Calculated properties

nickel tin phosphide (Ni7SnP2) [No. 139] by DFT-r2SCAN → colour parameter L* 79, CIE 1976 a* coordinate 0.00, b* coordinate in CIELAB colour space 5, C* 5
BaSi [Cmcm] by DFT-r2SCAN → colour parameter L* 68, CIE 1976 a* coordinate 7, b* coordinate in CIELAB colour space -3, C* 7
lanthanum nickel ruthenium arsenide (LaNiRuAs2) [No. 129] by DFT-r2SCAN → colour parameter L* 74, CIE 1976 a* coordinate 1, b* coordinate in CIELAB colour space -5, C* 5
Y-Rh-Pd-In compound Y2Rh3PdIn2 [No. 156] by DFT-r2SCAN → colour parameter L* 80, CIE 1976 a* coordinate -1, b* coordinate in CIELAB colour space 4, C* 4
Sc-Pd-Ga compound ScPd8Ga2 [No. 12] by DFT-r2SCAN → colour parameter L* 79, CIE 1976 a* coordinate 1, b* coordinate in CIELAB colour space 1, C* 2
Y-Ir-Ga compound Y2IrGa2 [No. 12] by DFT-r2SCAN → colour parameter L* 74, CIE 1976 a* coordinate 0.00, b* coordinate in CIELAB colour space 3, C* 3
Co-Au-Al compound CoAu3Al6 [No. 156] by DFT-r2SCAN → colour parameter L* 78, CIE 1976 a* coordinate -2, b* coordinate in CIELAB colour space -1, C* 2
La4Cu2O [I4/mmm] by DFT-r2SCAN → colour parameter L* 79, CIE 1976 a* coordinate -3, b* coordinate in CIELAB colour space 6, C* 7
Y-Au-Al compound YAu3Al [No. 11] by DFT-r2SCAN → colour parameter L* 83, CIE 1976 a* coordinate -1, b* coordinate in CIELAB colour space 8, C* 8
Sr3Pd2Sb3 [Cmcm] by r2SCAN+rVV10 → colour parameter L* 69, CIE 1976 a* coordinate 5, b* coordinate in CIELAB colour space 1, C* 5
Ba-Rh-Zn compound BaRh2Zn2 [No. 139] by DFT-r2SCAN → colour parameter L* 76, CIE 1976 a* coordinate -2, b* coordinate in CIELAB colour space 0.00, C* 2
Rh-Zn-Al compound Rh3Zn2Al [No. 65] by DFT-r2SCAN → colour parameter L* 75, CIE 1976 a* coordinate 0.00, b* coordinate in CIELAB colour space -1, C* 1
La-Ir-In compound La6Ir2In [No. 12] by DFT-r2SCAN → colour parameter L* 79, CIE 1976 a* coordinate 1, b* coordinate in CIELAB colour space 3, C* 3
ScHfCoRu [F-43m] by DFT-r2SCAN → colour parameter L* 75, CIE 1976 a* coordinate -3, b* coordinate in CIELAB colour space 3, C* 4
Ti-Ag compound Ti3Ag [No. 129] by DFT-r2SCAN → colour parameter L* 80, CIE 1976 a* coordinate 2, b* coordinate in CIELAB colour space 4, C* 4
SrMg3Cu [Pm-3m] by DFT-r2SCAN → colour parameter L* 83, CIE 1976 a* coordinate 0.00, b* coordinate in CIELAB colour space -2, C* 2